First-principles data

| Compound | Space group | System | Theory | Remark | Result |
|---|---|---|---|---|---|
| zirconium disilicide (ZrSi₂) | Cmcm | 0.2 at.% excess Si | PBEsol + dilute-defect thermodynamics | the same calculation in r2SCAN missed its lab check on diffusion in compounds; a lower path may exist | effective activation energy for Zr vacancy-mediated diffusion along the a axis at 300 °C (formation + migration) 5.19 eV; E_a = E_f + E_m for diffusion along [100] mediated by Si antisite-vacancy pairs at 300 °C, effective value 3.15 eV; E_a = E_f + E_m for diffusion along [100] mediated by Zr antisite-vacancy pairs at 300 °C, effective value 8.94 eV; Q_2V,eff (∥ a, 300 °C), E_f,2V + E_m,2V 4.32 eV; Q_eff (E_f + E_m) for diffusion via Zr interstitials, ∥ a, 300 °C 7.97 eV |
| ZrSi | Cmcm | 0.2 at.% excess Zr | PBEsol + dilute-defect thermodynamics | the same calculation in r2SCAN missed its lab check on diffusion in compounds; a lower path may exist | effective activation energy for Zr vacancy-mediated diffusion along the a axis at 300 °C (formation + migration) 7.76 eV; E_a = E_f + E_m for diffusion along [100] mediated by Si antisite-vacancy pairs at 300 °C, effective value 13.76 eV; Q_eff (E_f + E_m) for diffusion via Zr interstitials, ∥ a, 300 °C 7.40 eV |